Computed values

Q: What does PBE give for CaLiSb [Pnma]?
A: The density ρ is 3.78 g/cc, the decomposition energy (negative if stable) is -110 meV/atom and the energy of cohesion is 3.02 eV atom⁻¹.

Task: estimate the r2SCAN+U result for F$_{7}$MoTc [Cmmm].
Answer: density ρ 4.25 g/cc and decomposition energy (negative if stable) 45 meV/atom

Task: estimate the r²SCAN result for AgCl$_{2}$Cs [Cmme].
Answer: density ρ 3.99 g/cc

Q: What does r²SCAN give for InSe$_{2}$Ta [P$\bar{6}$m2]?
A: The density ρ is 8.28 g/cc, the decomposition energy (negative if stable) is 24 meV/atom, the energy of cohesion is 4.57 eV atom⁻¹ and the density of states at the Fermi level is 0.36 per eV per atom.

Task: estimate the r2SCAN+rVV10 result for Cs2SrTa2O7 [I4/mmm].
Answer: density ρ 7.21 g/cc, decomposition energy (negative if stable) -37 meV/atom and energy of cohesion 6.37 eV atom⁻¹

Q: What does r²SCAN give for GeO$_{4}$Pa [I4$_{1}$/amd]?
A: The density ρ is 7.29 g/cc.

Task: estimate the r²SCAN result for CuFe$_{2}$O$_{4}$Tl [C2/m].
Answer: density ρ 5.70 g/cc and energy of cohesion 4.57 eV atom⁻¹

In experiments on B2O3 (amorphous), the density is 1.84 g/cm³ (293 K). In experiments on B2O3 (phase not stated), the cohesive energy is 748.81 kcal/mol (single crystal, 0 K).
Task: estimate the r²SCAN result for boric oxide [P2].
Answer: density ρ 1.91 g/cc, decomposition energy (negative if stable) 27 meV/atom and energy of cohesion 6.70 eV atom⁻¹